DFT results

Formula  Space group  System  Method  Remark  Isotropic ²⁹Si hyperfine coupling a [MHz]  Axial ²⁹Si hyperfine coupling b (A∥ = a + 2b) [MHz]
4H-SiC  -  complex of F at the C position and vanadium at the Si position, 4H polytype, charge -1, spin 3/2, on the hexagonal site of Si and the quasi-cubic site of C, about Cs symmetry, nucleus: Si with 4 C at 1.84 to 1.91 Å, 3.08 Å from the atom with the most spin, mean of 2 alike  HSE06  the isotropic part lacks core polarization  -13.5  -0.39
diamond cubic Si  Fd-3m  Ga on Si's site next to interstitial Co, charge 0, spin 1, about C3v symmetry, nucleus: Si with 4 Si at 2.35 to 2.36 Å, 4.52 Å from the atom with the most spin, mean of 3 alike  r²SCAN on HSE06 geometries  the isotropic part lacks core polarization  -4.37  -0.58